gas-phase ion-pair formation e⁻ + BCl2(SMe) → BCl2⁺ + SMe⁻ + e⁻ by ωB97M-V//ωB97X-D3(BJ) (remark: not checked against measurements) => reaction threshold energy from thermochemistry at 0 K 9.90 eV
the gas-phase ion-pair formation e⁻ + [GaF3]2 → GaF3⁺ + GaF3⁻ + e⁻ by ωB97M-V//ωB97X-D3(BJ) (remark: not checked against measurements) => reaction threshold energy from thermochemistry at 0 K 13.72 eV